Simulation summary

crystal  system  theory  remark  result
GaN in the NaCl (B1) structure containing 8.33% calcium and 8.33% hafnium on the metal sites  zero external stress, random alloy modelled by one Ga40Ca4Hf4N48 SQS  GGA-PBEsol  the same calculation in HSE06 missed its lab check  calculated bandgap (counting any defect levels) 1.45 eV
polar Pca2₁ ZrO2 containing Ba on 3.12% of cation sites together with compensating O-site vacancies on 1.56% of O sites  (111) film, +1% biaxial strain, Zr31BaO63 SQS cell, homogeneous polarization switching via Pbcm with O crossing the cation planes  HSE06 on r2SCAN+rVV10 geometries  -  calculated bandgap (at the transition state) 4.95 eV
Ca and Hf co-doped wurtzite AlN (4.17% and 4.17% of cation sites, respectively)  zero external stress, random alloy modelled by one Al44Ca2Hf2N48 SQS  HSE06 hybrid DFT  this method missed its lab check  calculated bandgap (counting any defect levels) 4.84 eV
halite-type AlN with neodymium replacing 8.33% of the host cations  zero external stress, random alloy modelled by one Al44Nd4N48 SQS  HSE06 on r2SCAN+rVV10 geometries  this method missed its lab check; 4f levels left out  calculated bandgap (counting any defect levels) 3.49 eV
Ruddlesden-Popper phase Sr2TiO4  epitaxial (001) film, +2% in-plane biaxial strain, I4/mmm symmetry  HSE06 on r2SCAN+rVV10 geometries  not checked against measurements  calculated bandgap 3.44 eV
TiO2 (anatase) with mixed substitutional and interstitial Ga doping (3 in place of Ti and 1 interstitial per 16 f.u.)  relaxed to zero stress, lowest-energy configuration sampled, SG P1  HSE06 on r2SCAN+rVV10 geometries  not checked against measurements  calculated bandgap 3.49 eV
halite-type AlN with scandium replacing 29.2% of the host cations  zero external stress, random alloy modelled by one Al34Sc14N48 SQS  r2SCAN meta-GGA  the same calculation in HSE06 missed its lab check  calculated bandgap (counting any defect levels) 1.92 eV
polar Pca2₁ ZrO2 containing Sm on 18.8% of cation sites together with compensating O-site vacancies on 4.69% of O sites  zero external stress, random alloy modelled by one Zr26Sm6O61 SQS  HSE06 hybrid DFT  not checked against measurements; the polar phase is strongly distorted; 4f levels left out  calculated bandgap (counting any defect levels) 5.15 eV